With DD-RSH-CAM + a hydrogenic model with r2SCAN's band mass, we obtain for Te on the As site in cubic boron arsenide (remark: this method missed its lab check) a charge-state transition level (+1/0) referenced to the VBM of 1.75 eV and a charge-state transition level (+1/0) under the CBM of 0.05 eV.

With r2SCAN ΔSCF, we obtain for a C–Lu defect pair (C(O)–Lu(Hf)) in monoclinic hafnia [P21/c, #14] (charge +3, on the O site with 3 Hf at 2.04 to 2.14 Å, atom: C with 2 O at 1.32 to 1.33 Å and 2 Hf at 2.39 to 2.65 Å, part of the defect) (remark: such values missed their lab check) a C 1s BE shift due to initial-state effects, relative to the C_i defect at q = +4 of -2.87 eV.

With HSE06-D3(BJ)//r2SCAN+rVV10 with a CCSD(T) cluster correction, we obtain for the etch step (*Ge)2(*GeH)Ge(OH) + HBr(g) → (*Ge)2(*GeH)GeBr + H2O(g) (HBr replacing OH) on Ge(100)-(2×1) surface with one OH and one H per dimer (all OH on the same side of the dimer row) (reacting Ge with initial Ge–O 1.80 Å and Ge–Ge 2.44, 2.45, 2.52 Å, 1.80 Å bond cleaved, 1.28 nm² supercell) (remark: not checked against measurements; a proton is already shared or passed in the adsorbed state) a binding energy of the reactant to the surface (negative if bound) of -0.79 eV.

With r2SCAN+rVV10, we obtain for a single Ga adatom on Si(111), with one H on each top Si atom (remark: this method missed its lab check on barriers; may depend on the cell and k-mesh) a lowest hopping diffusion barrier of 0.079 eV.

With CCSD(T)//ωB97X-D3(BJ), we obtain for the gas-phase dissociative ionization e⁻ + SbCl2(OtBu) → SbCl(OtBu) + Cl⁺ + 2 e⁻ (remark: not checked against measurements) a 0 K thermochemical limit for the reaction of 16.41 eV.

With optB88-vdW on rev-vdW-DF2 geometries, we obtain for an ordered monolayer of the sulfonic acid C12H26O3S (R-SO3H → RSO3* + ½ H2, R = dodecyl) on clean RuAl(110) surface (remark: not checked against measurements; r2SCAN+rVV10's magnetism here may be an artefact; a small difference, which magnifies errors) a differential reaction energy per molecule from 3.19 to 3.99 molecules/nm² (negative = favorable) of -2.9 eV.

With r2SCAN+rVV10, we obtain for the etch step (*Br)2(*PH)GaBr → the surface without it + GaBr3(g) (GaBr3 leaving; once the site has reacted with 3 HBr) on bare GaP(110) (1.25 nm² cell) a ZPE correction to the reaction energy with products fully separated of -0.04 eV.

With RPBE//rev-vdW-DF2, we obtain for Al(CH3)2Cl adsorbed on Al-terminated θ-CuAl2(001) precovered with 2.2 Me-amd per nm² (1.83 nm² cell, Me-amd: N,N'-dimethylacetamidinate) (remark: the same calculation in rev-vdW-DF2 missed its lab check on clean surfaces; the layer rearranges into a lower form than its reference) a chemisorption or physisorption energy (negative if bound) of 0.04 eV.